Simulation summary

1. Ca2AuCuP2 (P-6m2), (10-10)-plane biaxial strain: -1%: PBEsol (remark: without LO-TO splitting) highest optical phonon frequency at Γ 313 1/cm
2. Al2Se5 (C2/m): r²SCAN+D3(BJ) (remark: without LO-TO splitting) highest optical phonon frequency at Γ 460 1/cm
3. Pt2Si (I4/mmm), +5.4% shear strain between [110] and [001]: LDA (remark: without LO-TO splitting) highest optical phonon frequency at Γ 377 1/cm
4. ZrTiN2O (C2/m): r2SCAN (remark: without LO-TO splitting) highest optical phonon frequency at Γ 675 1/cm
5. FePd (iron palladium) (I41/amd), under biaxial strain of +1% in the (001) plane, other dimensions fixed: PET-OMat-S (machine-learned potential) (remark: without LO-TO splitting) highest optical phonon frequency at Γ 210 1/cm
6. KAgSbCl6 (C2), with the lattice vectors of KAgBiCl6: PBEsol (remark: without LO-TO splitting) highest optical phonon frequency at Γ 243 1/cm
7. full-Heusler LuPd2Sn, strained +2.25% in shear between [001] and [110]: MACE-MPA-0 (machine-learned potential) (remark: without LO-TO splitting) highest optical phonon frequency at Γ 143 1/cm
8. HfZrIn (P4/nmm): PBEsol (remark: without LO-TO splitting) highest optical phonon frequency at Γ 185 1/cm
9. LaPdZnGa2 (I-4m2): PBEsol (remark: without LO-TO splitting) highest optical phonon frequency at Γ 217 1/cm
10. Hf2V3Pt (R-3m), +0.75% uniaxial strain along [0001]: HSE06 (remark: without LO-TO splitting) highest optical phonon frequency at Γ 316 1/cm
11. LaRh2Si2N (I4/mmm): HISS (remark: without LO-TO splitting) highest optical phonon frequency at Γ 1006 1/cm
12. LiYPtPb (F-43m): PET-OMat-S+D3(BJ) (machine-learned potential) (remark: without LO-TO splitting) highest optical phonon frequency at Γ 315 1/cm
13. CsRb2KF4 (Imm2), with the lattice vectors of CsRb2AgF4: r2SCAN (remark: without LO-TO splitting) highest optical phonon frequency at Γ 338 1/cm
14. ScIn3AlN5 (R3m): r2SCAN (remark: without LO-TO splitting) highest optical phonon frequency at Γ 746 1/cm
15. Mo3Ni (Cmmm): EAM (force field) (remark: doubtful: it relaxed to a cell whose proportions differ from the given one's by over 8%; without LO-TO splitting) highest optical phonon frequency at Γ 279 1/cm
16. Zr4Fe2Pt2Bi3Sb (C2): HSE06 (remark: without LO-TO splitting) highest optical phonon frequency at Γ 248 1/cm
17. Cs2MoF5 (P4/mmm): PBEsol (remark: not the ground state; without LO-TO splitting) highest optical phonon frequency at Γ 501 1/cm
18. CuInAl3GaO8 (R3m), -1.5% biaxial strain in the (0001) plane: PBEsol (remark: without LO-TO splitting) highest optical phonon frequency at Γ 769 1/cm
19. ScNb2Mn3 (P4/mmm), at 2 GPa: r2SCAN (remark: doubtful: the run may have ended in a false, metastable or unconverged electronic or spin state; without LO-TO splitting) highest optical phonon frequency at Γ 271 1/cm
20. KRbTe (F-43m): PET-OMAD-S (machine-learned potential) (remark: without LO-TO splitting) highest optical phonon frequency at Γ 94 1/cm
21. LaRuNi (Imma): PET-OMat-S (machine-learned potential) (remark: without LO-TO splitting) highest optical phonon frequency at Γ 225 1/cm
22. PtNi2Zn (I-4m2): r2SCAN (remark: without LO-TO splitting) highest optical phonon frequency at Γ 245 1/cm
23. Y3Sc2AlN6 (Cmmm): r2SCAN (remark: without LO-TO splitting) highest optical phonon frequency at Γ 599 1/cm
24. BaYF5 (P4/mmm): r2SCAN (remark: without LO-TO splitting) highest optical phonon frequency at Γ 437 1/cm